formula, space group, system, method, remark, result
t-ZrO2:Sc (P42/nmc) with 6.25% Sc on the cation sublattice and 1.56% charge-compensating V_O on the O sublattice, -, "polar-phase (111) in-plane lattice, ε∥ = -3%, this phase in its lowest-energy epitaxial orientation, single quasirandom Zr30Sc2O63 supercell", r²SCAN, "the same calculation in r2SCAN+rVV10 missed its lab check; the tetragonal cell is distorted, and is tetragonal only on average", "εr^S (static, mean) 26.9; static permittivity normal to the film at fixed strain, with its fourfold axis at about 55° to the film's normal 27.5; lowest principal low-frequency permittivity at constant strain, electronic plus ionic 17.8; intermediate principal static dielectric constant (strain-clamped) 29.1; maximum principal value of the clamped static dielectric tensor (constant strain) 33.9"
Zr5Pb3, P63/mcm, geometry optimized at the r²SCAN level, PBEsol + Boltzmann transport with a constant relaxation time, the same calculation in r2SCAN missed its lab check on Hall coefficients for a constant mean free path; a component's sign depends on the scattering that is assumed, "ordinary RH (B ∥ a, B → 0, 295 K) 0.644 ×10⁻¹⁰ m³/C; ordinary Hall coefficient R0 in the low-field limit (T = 295 K, H ∥ c, negative for electrons) 14.3 ×10⁻¹⁰ m³/C; low-field ordinary Hall constant at 295 K, averaged over field directions (positive if hole-like) 5.21 ×10⁻¹⁰ m³/C"
cyclo[CH(SiH2)CHCHCHCH](ads) → Cp(ads) + SiH2(ads) on the Si-terminated (111) surface of C54-TiSi2, -, -, harmonic transition-state theory on RPBE//rev-vdW-DF2, the surface itself rearranges, "300 °C reverse rate constant per site at unit coverages, log10(k/s⁻¹) 6.2"
H2/SiO2 (single molecule on a pristine free-standing hexagonal bilayer), -, at the penetration transition state, r²SCAN+rVV10, -, center-of-mass distance from the midplane of the sheet 2.32 angstrom; acute angle between the molecule's axis and the sheet's normal 3 degrees; molecular Bader charge 0.01 e; shortest H(molecule)–O(sheet) distance 2.64 angstrom; shortest H(molecule)–Si(sheet) distance 3.05 angstrom; H-H bond length in the molecule 0.738 Å
rupture of the Si–N bond of Si(NH2)3-N(SiH3)2 (a model cluster for silicon nitride) by a water molecule with the aid of the F⁻ anion in aqueous solution, -, "3 added explicit waters, c(etchant) = 1 mol/L, along the associative path", r²SCAN-D4/SMD//B3LYP-D4, this method missed its lab check, "relative Gibbs energy of the pre-reactive complex (25 °C, separated reactants as zero) 16.5 kJ/mol; G(TS1) − ΣG(isolated reactants) at 25 °C (Si–O bond formation and 2 H transfers) 74.4 kJ/mol; free energy of the adduct intermediate relative to the isolated reactants at 25 °C -0.2 kJ/mol; G_rel of the second TS (Si–N bond rupture with 2 H transfers, 25 °C, isolated reactants = 0) 74.7 kJ/mol; Gibbs energy ΔG of the post-reactive complex relative to the reactants at infinite separation (25 °C) -32.1 kJ/mol"
oxygen vacancy near the a-Al2O3/a-InGa3Zn2O8 interface, -, "1.1 Å into the amorphous InGa3Zn2O8 from interface 1, total charge +1, reaction: H in the O vacancy → the vacancy + H on a nearby anion", r²SCAN + harmonic transition-state theory, one path at one site in one model; only H's modes are counted; no tunnelling; not checked against measurements, hydrogen-to-deuterium isotope effect on the forward reaction rate at 125 °C 1.8; hydrogen-to-deuterium isotope effect on the forward reaction rate at 400 °C 1.6; H/D KIE for the reverse step at 125 °C 4.9; H/D KIE for the reverse step at 400 °C 2.7
decomposition of surface-bound CH2NH to surface-bound CHNH and hydrogen adatom on Ru(10-11), -, -, RPBE//rev-vdW-DF2, -, "activation barrier relative to the adsorbed reactant 0.13 eV; transition-state level on the energy profile, with the gas-phase reactant as zero -1.33 eV"
fluorinated α-Al2O3 (0001) surface with an F coverage of 15.3 nm⁻², -, "reaction Al(C2H5)3* → Al vacancy + Al(C2H5)3(g) at a top Al atom (originally bonded to 3 O and 3 F), A = 1.37 nm² per surface cell", RPBE//r²SCAN+rVV10, not checked against measurements, desorption energy (E_des) of the etch product -0.76 eV
"AlN (wurtzite), Mg content 16.7% and Ta content 8.33% of cation sites", -, "(0001) film, +3% biaxial strain, one Al36Mg8Ta4N48 SQS", r²SCAN+rVV10, -, average Born effective charge of N perpendicular to the c axis -2.56 e; mean c-axis Born effective charge of N -2.81 e
SnCl(OH)⁺ + OH⁻ channel in the electron-impact ion-pair dissociation of gas-phase SnCl(OH)2, -, -, PBE0-D3(BJ)//ωB97X-D3(BJ), not checked against measurements, thermochemical threshold Eth(0 K) 9.83 eV
gas-phase reaction Ru(CO)4 → Ru(CO)3 + CO, -, -, a collision-limit estimate on CCSD(T)//PBE0-D3(BJ), not checked against measurements, "log10 k∞ (s⁻¹), upper bound, 200 °C 0.3; log10 k∞ (s⁻¹), upper bound, 300 °C 3.4; log10 k∞ (s⁻¹), upper bound, 400 °C 5.6"
vitreous AlN, -, "reaction Al-N + NH3 → Al-NH2 + H-N of one molecule with one Al-N bond, at one 1.86 Å bond picked for a low product, with the attacked Al bonded to 4 N, and the leaving N to 4 Al at angles of 94°, 101° and 139° to the bond", PBE0-D3(BJ) on r²SCAN+rVV10 geometries, a learned potential made the glass; the attacked bond doesn't fully break, calculated band gap Eg at Γ for the transition structure 4.77 eV; calculated Γ-point band gap of the product supercell 4.78 eV